| crystal | symmetry | functional | ΘD (elastic) [K] |
|---|---|---|---|
| Ti2TaSn | Ama2 | GGA-PBEsol | 258.1 |
| Sr2HgO2Br2 | C2/m | GGA-PBEsol | 190.1 |
| Hg2SnSiP4 | I-4 | GGA-PBEsol | 282.6 |
| monoclinic CdBiP | C2 | GGA-PBEsol | 155.1 |
| cubic HfZn3 | Pm-3m | GGA-PBEsol | 297.5 |
| Al8N5P3 | P3m1 | GGA-PBEsol | 611.1 |
| monoclinic Na2BiSbSe4 | P2/m | GGA-PBEsol | 225.3 |
| hexagonal LiBaBi | P-6m2 | rev-vdW-DF2 | 185.8 |
| tetragonal Sr4Se3Te | I4/mmm | GGA-PBEsol | 249.4 |
| SiGe9 | I-4m2 | GGA-PBEsol | 368.8 |
| BaTeF6 | C2/m | GGA-PBEsol | 215.1 |
| monoclinic BeCuGaSe3 | Cm | r²SCAN | 329.8 |
| trigonal CdZn7S4Se4 | P3m1 | GGA-PBEsol | 288.2 |
| orthorhombic RbKPdCl4 | Pmmm | PET-MAD-S 1.6 (machine-learned potential) | 205.4 |
| tetragonal TaIrPdNi | I-4m2 | GGA-PBEsol | 371.2 |
| orthorhombic InGaBAs3 | Imm2 | PET-MAD-S 1.6 (machine-learned potential) | 337.6 |
| triclinic InAlSe2 | P-1 | GGA-PBEsol | 179.6 |
| MoRh2 | Cmcm | GGA-PBEsol | 498.1 |
| rhombohedral CdInAsS | R3m | r²SCAN | 237.9 |
| monoclinic Sc2Nb2O7 | C2/m | PET-OMat-S (machine-learned potential) | 469.1 |
| tetragonal ScPtPd2 | P4/mmm | GGA-PBEsol | 349.8 |
| BePbSn2Te4 | P2/m | GGA-PBEsol | 200.5 |
| tetragonal Ta2AsPO10 | P-4m2 | SevenNet-0 (machine-learned potential) | 457.9 |
| α-CdSO4 | Pmn21 | GGA-PBEsol | 344.2 |
| monoclinic ZnInGaZrN4 | Pm | HSE | 435.2 |
| orthorhombic Al4BSb5 | Imm2 | PET-OMAD-S (machine-learned potential) | 283.2 |
| orthorhombic PdNiAuIn | Pmmm | HSE03 | 289.4 |
| KSeO4 | P-1 | PBE0 | 225.6 |
| orthorhombic Ti2VMoN2 | Imm2 | GGA-PBEsol | 576.0 |
| orthorhombic Na3HF2 | Immm | GGA-PBEsol | 477.6 |
| rhombohedral SrAsH | R3m | PBEsol+D3 | 284.2 |
| MgCd2ZnS4 | R3m | GGA-PBEsol | 263.2 |